Computed values

Q: What does PBEsol ΔSCF on r2SCAN+rVV10 geometries give for a surface Hf atom (bonded to 5 O and H; 0.9 Å below the adsorbate-free surface's top heavy atom) beside intact adsorbed GeH4 on pristine monoclinic HfO₂(001) (θ = 0.95 nm⁻²) (remark: its lab check passed, but had no case like this; the surface is metastable, as it has a lower form; at best metastable, as a reacted form is lower; less sure for a transition metal in a compound)?
A: The ΔBE(Hf 4f7/2) vs. the substrate peak is 0.01 eV.